Computed values

| crystal | symmetry | system | theory | remark | result |
|---|---|---|---|---|---|
| InGaZnO₄ (amorphous, low density, 5.53 g/cm³) | - | O atom (bonded to 1 In and 2 Ga; 1.68 Å from the defect) at interstitial H (charge +1; as a hydroxyl; nearest metals Ga at 2.4 Å, Ga at 2.5 Å, In at 2.7 Å, Ga at 2.8 Å and In at 3.5 Å) | r²SCAN | not checked against measurements; a learned potential made the glass; without the cell's charged background, about 0.2 eV higher per unit of positive charge; with the core hole its sign may differ | O 1s binding energy shift in the initial-state approximation, relative to the O mean in the pristine film 0.62 eV; initial-state ΔBE(O 1s) vs. the same atom without the defect 0.70 eV |
| the reaction MoCp(NO)* → Mo(NO)* + (Cp)* on Mo(110) | - | - | RPBE//rev-vdW-DF2 | this method puts whole depositions too far uphill; a ligand is bound by another atom than usual | surface reaction energy ΔE, each adsorbate in its own cell 0.49 eV |
| 4H-CSi | P6₃mc | Si-site Ru (Ru_Si), site 2b, first coordination shell 4 × C, average site–C distance 1.89 Å | HSE06 | less sure for a partly filled d or f shell; the host's gap may be too narrow | trap level E_t − E_v (+1/0) 0.71 eV; donor ionization energy (+1/0) 2.43 eV; acceptor ionization energy (0/−1) 2.69 eV; trap depth E_c − E_t (0/−1) 0.45 eV |
| the gas-phase dissociation SiFClBr2⁺ → SiFBr2⁺ + Cl | - | - | ωB97M-V//ωB97X-D3(BJ) | not checked against measurements | dissociation energy at 0 K 1.92 eV |